Simulation summary

Formula; Space group; System; Method; Result
Ge4Lu3Sc; Cm; +1% (010) biaxial strain; GGA-PBEsol; "electronic density of states near the Fermi level (within about 0.2 eV) 0.443 states/eV per atom; strain energy Es 2.427 meV/atom; mean in-plane normal stress in the tension-positive convention 1.883 GPa"
Co2Ge3Ti3W; Amm2; -; HSE; electronic density of states near the Fermi level (within about 0.2 eV) 0.386 states/eV per atom
CoH6K2Zn; P-3m1; -; r2SCAN+rVV10; "electronic density of states near the Fermi level (within about 0.2 eV) 0.139 states/eV per atom; spin polarization near the Fermi level 99.90 %; maximum local spin moment 0.782 μB"
Au2LaLiZn2; C2/m; -; r²SCAN; "electronic density of states near the Fermi level (within about 0.2 eV) 0.517 states/eV per atom; Voigt–Reuss–Hill shear modulus 21.50 GPa; VRH-averaged elastic modulus E 59.13 GPa; Hill-averaged Poisson ratio 0.375; longitudinal wave velocity of the polycrystalline aggregate 3.387 km/s; polycrystalline transverse sound velocity 1.515 km/s"
MoPt3Si2; P4/mmm; -; r²SCAN; electronic density of states near the Fermi level (within about 0.2 eV) 0.619 states/eV per atom
Ag4As2Ba; R-3m; -; GGA-PBEsol; electronic density of states near the Fermi level (within about 0.2 eV) 0.131 states/eV per atom
La3Te4; R-3m; using the La3Se4 cell parameters; r2SCAN+rVV10; "electronic density of states near the Fermi level (within about 0.2 eV) 0.313 states/eV per atom; Voigt–Reuss–Hill shear modulus 20.90 GPa; VRH-averaged elastic modulus E 57.67 GPa; elastic stiffness constant C11 106.8 GPa; elastic stiffness constant C12 53.34 GPa; elastic stiffness constant C13 74.68 GPa"
C5SiTi4; R3m; -; rev-vdW-DF2; electronic density of states near the Fermi level (within about 0.2 eV) 0.590 states/eV per atom
Cu4Zn5; I4/mmm; -; MS1; electronic density of states near the Fermi level (within about 0.2 eV) 0.209 states/eV per atom
AlCdPt2; P4/mmm; using the MgPt2Al cell parameters; rSCAN; "electronic density of states near the Fermi level (within about 0.2 eV) 0.351 states/eV per atom; average band velocity magnitude at EF 7.033 10⁵ m/s"
Ga4N2PSb; Amm2; -; r²SCAN; electronic density of states near the Fermi level (within about 0.2 eV) 0.140 states/eV per atom
InGa2BSb4; R3m; -; optB88-vdW; electronic density of states near the Fermi level (within about 0.2 eV) 0.087 states/eV per atom
P2Rh2Y; P4/nmm; +2% strain applied along the [001] axis; LDA; electronic density of states near the Fermi level (within about 0.2 eV) 0.475 states/eV per atom
Lu2STe; R-3m; -; SCAN+rVV10; "electronic density of states near the Fermi level (within about 0.2 eV) 0.313 states/eV per atom; average band velocity magnitude at EF 3.833 10⁵ m/s"
CoNiPt2; P-1; -; r²SCAN; "electronic density of states near the Fermi level (within about 0.2 eV) 0.773 states/eV per atom; spin polarization near the Fermi level -64.01 %; maximum local spin moment 2.209 μB"
MnPt2Ta; I4/mmm; -; BEEF-vdW; "electronic density of states near the Fermi level (within about 0.2 eV) 0.592 states/eV per atom; average band velocity magnitude at EF 4.665 10⁵ m/s; spin polarization near the Fermi level -36.60 %; maximum local spin moment 3.059 μB"
Ta5Nb3; P4/mmm; -; GGA-PBEsol; electronic density of states near the Fermi level (within about 0.2 eV) 1.433 states/eV per atom
BiMg6NSb; F-43m; +2% (001) biaxial strain; SG4; "electronic density of states near the Fermi level (within about 0.2 eV) 0.370 states/eV per atom; strain energy Es 1.686 meV/atom; mean in-plane normal stress in the tension-positive convention 0.699 GPa"
Al2IrNi2PtTi2; P-4m2; -; SOGGA; electronic density of states near the Fermi level (within about 0.2 eV) 0.824 states/eV per atom
C54 Si2Ti; Fddd; [100], [001] shear strain component = +1.5%; r²SCAN; "electronic density of states near the Fermi level (within about 0.2 eV) 0.345 states/eV per atom; strain energy Es 1.231 meV/atom; τ 1.824 GPa"
MnPtCo3Ni3; Amm2; -; r²SCAN; "electronic density of states near the Fermi level (within about 0.2 eV) 0.727 states/eV per atom; spin polarization near the Fermi level -59.87 %; maximum local spin moment 3.522 μB"
TiScBr6; R-3; -; PBEsol+SOC; "electronic density of states near the Fermi level (within about 0.2 eV) 0.715 states/eV per atom; maximum local spin moment 0.864 μB; maximum absolute site-resolved orbital moment m_orb 0.089 μB"
Hf2SnO; Fdd2; at 4 GPa; r2SCAN+SOC; electronic density of states near the Fermi level (within about 0.2 eV) 0.232 states/eV per atom
Pt2S6V; C2/m; -; r2SCAN+rVV10; "electronic density of states near the Fermi level (within about 0.2 eV) 0.471 states/eV per atom; spin polarization near the Fermi level 86.34 %; maximum local spin moment 1.282 μB"